Computed values

With r2SCAN+rVV10, we obtain for Li5Hg2Bi5 in I4mm a solar absorptance of a flat surface of 15 %, a plasmonic quality factor −ε1/ε2 at 633 nm of 2.33, a reflectance at 633 nm of 88 %, a visible light transmittance of a film 10 nm thick of 33 % and a reflectivity difference ΔR between polarisations at λ = 633 nm of 13 points.